First-principles data

- V_O–2H complex near the interface of a-ZrO2 on a-Al2O3, 0.1 angstroms inside the Al2O3 (amorphous) from interface 1: HSE06 (remark: one site in one model; one charge is only metastable; the glass itself may hold the carrier; the passivant doesn't stay bonded at the defect; includes a wider rearrangement of the stack; this method missed its lab check) transition level above valence band of amorphous ZrO2 (+4/+3) 5.87 eV